hydroxylated α-cristobalite SiO2(101) surface with a single-silanol density of 4.9 OH/nm², etch step (*O)3Si(OH) + HF(g) → (*O)2SiF(OH) + *OH (HF breaking the Si-O back bond), periodic surface cell, 1.63 nm² in area | transition-state theory on ωB97M-V//r²SCAN+rVV10 with a CCSD(T) cluster correction (remark: r2SCAN+rVV10 missed its lab check on barriers; a higher saddle may lie on the way) | log10 of the reaction rate per free site (s⁻¹) from the gas at 1 Torr and 25 °C: -12.9 | log10 of the reaction rate per free site (s⁻¹) from the gas at 1 Torr and 250 °C: -6.4 | log10 of the reaction rate per free site (s⁻¹) from the gas at 1 Torr and 600 °C: -3.0 | common logarithm of the elementary-step rate constant in s⁻¹ at 25 °C, referenced to the adsorbed state: -12.1 | common logarithm of the elementary-step rate constant in s⁻¹ at 250 °C, referenced to the adsorbed state: -1.6 | common logarithm of the elementary-step rate constant in s⁻¹ at 600 °C, referenced to the adsorbed state: 4.1